DFT results

* Heusler Ni2MnSn (space group Fm-3m), (110) surface, 4.3 Å film: MACE-MPA-0 (machine-learned potential) surface energy 1.20 J/m2